{"compound": "Cu3Si2 (copper silicide)", "space_group": "C2/m", "method": "HISS+SOC", "D(E) averaged from about 0.2 eV below to about 0.2 eV above E_F [states/eV per atom]": 0.203}
{"compound": "C49 hafnium disilicide", "space_group": "Cmcm", "method": "LDA (VWN)", "D(E) averaged from about 0.2 eV below to about 0.2 eV above E_F [states/eV per atom]": 0.258}
{"compound": "intermetallic MoV4", "space_group": "I4/m", "system": "using the MoFe4 cell parameters", "method": "DFT-PBEsol", "D(E) averaged from about 0.2 eV below to about 0.2 eV above E_F [states/eV per atom]": 1.166}
{"compound": "ordered Sn0.25Si0.75", "space_group": "Cmcm", "method": "DFT (LDA)", "D(E) averaged from about 0.2 eV below to about 0.2 eV above E_F [states/eV per atom]": 0.122}
{"compound": "intermetallic Mg4AgCu", "space_group": "I422", "method": "DFT (LDA)", "D(E) averaged from about 0.2 eV below to about 0.2 eV above E_F [states/eV per atom]": 0.322}
{"compound": "L12 AgCu3", "space_group": "Pm-3m", "method": "DFT (r2SCAN)", "D(E) averaged from about 0.2 eV below to about 0.2 eV above E_F [states/eV per atom]": 0.298, "polarization-averaged intraband plasma energy [eV]": 8.556, "orientation-averaged ρλ product [10⁻¹⁶ Ω m²]": 7.720}
{"compound": "intermetallic ScAuZnAl", "space_group": "F-43m", "method": "TM", "D(E) averaged from about 0.2 eV below to about 0.2 eV above E_F [states/eV per atom]": 0.289, "average Fermi velocity [10⁵ m/s]": 8.252}
{"compound": "NbVN2 (niobium vanadium nitride)", "space_group": "P3m1", "system": "using the NbAlN2 cell parameters", "method": "HISS+SOC", "D(E) averaged from about 0.2 eV below to about 0.2 eV above E_F [states/eV per atom]": 0.225, "average Fermi velocity [10⁵ m/s]": 5.201}
{"compound": "intermetallic CuAl", "space_group": "P2/m", "method": "N12", "D(E) averaged from about 0.2 eV below to about 0.2 eV above E_F [states/eV per atom]": 0.327}
{"compound": "intermetallic La2Ag3NiAl2", "space_group": "P3m1", "method": "r²SCAN+rVV10", "D(E) averaged from about 0.2 eV below to about 0.2 eV above E_F [states/eV per atom]": 0.699}
{"compound": "iridium monoboride", "space_group": "P63/mmc", "method": "DFT (r2SCAN)", "D(E) averaged from about 0.2 eV below to about 0.2 eV above E_F [states/eV per atom]": 0.141}
{"compound": "CuAg2SbTe4", "space_group": "I-42m", "method": "rMS-RPBEl", "D(E) averaged from about 0.2 eV below to about 0.2 eV above E_F [states/eV per atom]": 0.394}